DFT results

compound  theory  remark  result
YCu₅(0001) grown on CaF₂(111)  r²SCAN+rVV10  this method failed a lab check: work of separation  work of separation 0.768 J/m²
interphase boundary between Ag and Ta  DFT (r2SCAN)  -  interface energy 0.917 J/m²; work of separation 2.56 J/m²
Tl(101̄0) grown on Al₆Ge₅(101̄1)  r²SCAN+rVV10  this method failed a lab check: work of separation  work of separation 0.787 J/m²
a-Ta₀.₇Sc₀.₃O₁.₆N₀.₄/GaN interface  r²SCAN with hybrid band edges  a learned potential made the glass  hole barrier 0.209 eV
Cu₂HgGeS₄(110) grown on Ca₂Ge(011)  r²SCAN+rVV10  -  work of separation 2.02 J/m²; shortest distance across 2.34 Å; interface dipole 2.85 eV
SrCuAs(101̄0) grown on MgO(100)  r²SCAN+rVV10  -  work of separation 0.630 J/m²; shortest distance across 2.06 Å; interface dipole 0.819 eV
NaAlF₄(010) grown on PbS(110)  r²SCAN+rVV10  -  work of separation 0.295 J/m²; shortest distance across 2.79 Å; interface dipole -0.595 eV
LaFeO₃(110) grown on WSe₂(0001)  r²SCAN+rVV10  -  work of separation 0.369 J/m²; shortest distance across 3.14 Å; interface dipole -0.0507 eV
Pt(111) grown on TlBiS₂(0001)  r²SCAN+rVV10  this method failed a lab check: work of separation  work of separation 0.929 J/m²
NbC(100) grown on Y₂BiO₂(101), lattice match 3  r²SCAN+rVV10  -  work of separation 0.925 J/m²; shortest distance across 2.15 Å; contact potential 1.52 eV
P4mm PbTiO3(100) on P63/mmc InSe(0001)  r²SCAN+rVV10  -  work of separation 0.349 J/m²; shortest distance across 2.97 Å; interface dipole 0.138 eV
Sb(0001) bonded to calcite-structured CaCO₃(101̄4)  r²SCAN+rVV10 with HSE06 band edges  -  electron barrier 3.85 eV